First-principles data

| formula | space group | case | functional | result | lab value |
|---|---|---|---|---|---|
| trigonal WMo2 | #164 | - | DFT (LDA) | unit cell dimension a 4.412 Å; c 2.700 Å; D_calc 13.71 g/cm^3; mean nearest-neighbour distance 2.699 Å | - |
| tetragonal SmPtSi3 | #107 | - | DFT-PBE | density of states within about 0.2 eV of the Fermi energy 1.772 states/eV per atom; electron spin polarization in an energy window around E_F 83.52 %; highest spin moment of any atom 5.391 μ_B | - |
| hexagonal ordered Ta0.5Nb0.5C | #187 | - | MACE-MPA-0 (machine-learned potential) | lowest zone-centre optic mode frequency (negative when imaginary) 135.6 cm^-1 | - |
| monoclinic Sn2Pb6Se5Te3 | #6 | - | rVV10 | average of the 3 shortest interatomic distances from the Pb site 3.111 Å | - |
| monoclinic Hf3TiAlSi3 | #6 | - | DFT (LDA) | ΔE_f -0.77 eV/atom | - |
| corundum-type Ga2O3 | - | (0001) biaxial strain, ε = -2.4% | vdW-DF | computed smallest valence-to-conduction band gap at the same k-point 3.499 eV | unstrained Ga2O3 (corundum, R-3c): smallest direct gap 5.32 eV |
| orthorhombic In2GaSb3 | #44 | uniaxial [100] strain of +2.4% | DFT-PBEsol | lowest zone-centre optic mode frequency (negative when imaginary) 39.97 cm^-1 | - |
| Ta2Cl | C2/m | - | PET-MAD-S 1.6 (machine-learned potential) | lowest zone-centre optic mode frequency (negative when imaginary) -82.49 cm^-1 | - |